Computed values

I-terminated Si(100)-(2×1) (one I per dimer atom), etch step (*Si)2(*SiI)SiI + I2(g) → (*Si)(*SiI)SiI2 + *SiI (I2 breaking the Si-Si back bond), computational cell spanning 1.18 nm² in the surface plane; transition-state theory on r2SCAN+rVV10 (remark: this method missed its lab check on barriers; a higher saddle may lie on the way; a lower path may exist; includes the strain of a crowded layer); common logarithm of the rate in s⁻¹ per empty site for crossing the barrier from the gas at 1 Torr and 25 °C -44.6; common logarithm of the rate in s⁻¹ per empty site for crossing the barrier from the gas at 1 Torr and 250 °C -24.9; common logarithm of the rate in s⁻¹ per empty site for crossing the barrier from the gas at 1 Torr and 600 °C -14.4; log10(k/s⁻¹) for barrier crossing from the adsorbed state at 25 °C -38.6; log10(k/s⁻¹) for barrier crossing from the adsorbed state at 250 °C -17.0; log10(k/s⁻¹) for barrier crossing from the adsorbed state at 600 °C -5.6
otherwise H-terminated Si(110), reaction AsH3(g) → AsH2* + H* (dissociative adsorption; AsH2 goes to the Si atom and H to the Ge atom) at two bonded surface atoms (bare Si and bare Ge), cell cross-section 1.25 nm² parallel to the surface; transition-state theory on HSE06-D3(BJ)//r2SCAN+rVV10 with a ωB97M-V cluster correction (remark: r2SCAN+rVV10 missed its lab check on barriers); lg(r/s⁻¹) per free surface site, gas → TS, 1 Torr, 400 °C 2.3; lg(r/s⁻¹) per free surface site, gas → TS, 1 Torr, 600 °C 2.3; lg(r/s⁻¹) per free surface site, gas → TS, 1 Torr, 800 °C 2.4; lg(r/s⁻¹) per free surface site, gas → TS, 1 Torr, 1000 °C 2.5; log10(k/s⁻¹) from the adsorbed state at 400 °C 6.9; log10(k/s⁻¹) from the adsorbed state at 600 °C 8.3
otherwise hydrogen-covered germanium (001)-(2×1) surface, reaction C2H4(g) → C2H4* (addition to dangling bonds; one C atom bonds to each site) at the two atoms of one dimer (bare Ge and bare Ge), cell cross-section 2.56 nm² parallel to the surface; transition-state theory on r2SCAN+rVV10 (remark: this method missed its lab check on barriers); lg(r/s⁻¹) per free surface site, gas → TS, 1 Torr, 300 °C 4.7; lg(r/s⁻¹) per free surface site, gas → TS, 1 Torr, 400 °C 4.3; lg(r/s⁻¹) per free surface site, gas → TS, 1 Torr, 500 °C 4.0; log10(k/s⁻¹) from the adsorbed state at 300 °C 9.9; log10(k/s⁻¹) from the adsorbed state at 400 °C 10.3; log10(k/s⁻¹) from the adsorbed state at 500 °C 10.5
AlN(10-10), with one NH2 on each top Al and one H on each top N, reaction N-AlCl2* + N2H4 → N-AlCl(NHNH2)* + HCl (co-reactant's ligand exchange; following N-H* + AlCl3 → N-AlCl2* + HCl; the grafted Al is bonded to one N and two NH2 of the surface), 0.93 nm² cell; transition-state theory on rev-vdW-DF2//r2SCAN+rVV10 (remark: r2SCAN+rVV10 missed its lab check on barriers; a higher saddle may lie on the way; the products lie above the transition state); lg(r/s⁻¹) per free surface site, gas → TS, 1 Torr, 100 °C -3.6; lg(r/s⁻¹) per free surface site, gas → TS, 1 Torr, 200 °C -2.7; lg(r/s⁻¹) per free surface site, gas → TS, 1 Torr, 300 °C -2.1; lg(r/s⁻¹) per free surface site, gas → TS, 1 Torr, 400 °C -1.7; log10(k/s⁻¹) from the adsorbed state at 100 °C 0.1; log10(k/s⁻¹) from the adsorbed state at 200 °C 2.5
H-covered 4H-SiC(0001̄) with bilayer steps, apart from the reacting sites, reaction PH3(g) → PH2* + H* (dissociative adsorption; PH2 goes to the Si atom and H to the C atom) at an atom of a step's edge and a top atom bonded to it (bare Si and bare C), cell cross-section 2.62 nm² parallel to the surface; transition-state theory on HSE06-D3(BJ)//r2SCAN+rVV10 (remark: r2SCAN+rVV10 missed its lab check on barriers); lg(r/s⁻¹) per free surface site, gas → TS, 1 Torr, 1100 °C 4.0; lg(r/s⁻¹) per free surface site, gas → TS, 1 Torr, 1350 °C 3.9; lg(r/s⁻¹) per free surface site, gas → TS, 1 Torr, 1600 °C 3.9; log10(k/s⁻¹) from the adsorbed state at 1100 °C 11.2; log10(k/s⁻¹) from the adsorbed state at 1350 °C 11.6; log10(k/s⁻¹) from the adsorbed state at 1600 °C 11.8
amorphous SiO2 with 4.1 F per nm², ligand transfer F* + BCl3 → Cl* + BFCl2, which hands Cl to a top Si atom (originally bonded to 3 O and 1 F), 1.45 nm² cell; transition-state theory on HSE06-D3(BJ)//r2SCAN+rVV10 (remark: r2SCAN+rVV10 missed its lab check on barriers; one patch of a glass that a learned potential made); log10 of the pseudo-first-order rate constant in s⁻¹ per free site, from the gas at 1 Torr and 150 °C -13.3; log10 of the pseudo-first-order rate constant in s⁻¹ per free site, from the gas at 1 Torr and 250 °C -10.6; log10 of the pseudo-first-order rate constant in s⁻¹ per free site, from the gas at 1 Torr and 350 °C -8.7; log10(k/s⁻¹) from the adsorbed state at 150 °C -8.0; log10(k/s⁻¹) from the adsorbed state at 250 °C -4.3; log10(k/s⁻¹) from the adsorbed state at 350 °C -1.8
β-Si₃N₄(0001) (NH₂: 6.0 nm⁻², NH: 6.0 nm⁻²), etch step (*N)2SnF2 + HCl(g) → (*N)SnClF2 + *NH (HCl breaking the Sn-N back bond; once the site has reacted with 1 HF; Sn in place of the reacting Si atom; the site also has a dative bond to *NH2), computational cell spanning 1.50 nm² in the surface plane; transition-state theory on RPBE//r2SCAN+rVV10 (remark: r2SCAN+rVV10 missed its lab check on barriers; a higher saddle may lie on the way); common logarithm of the rate in s⁻¹ per empty site for crossing the barrier from the gas at 1 Torr and 250 °C -26.9; common logarithm of the rate in s⁻¹ per empty site for crossing the barrier from the gas at 1 Torr and 600 °C -15.4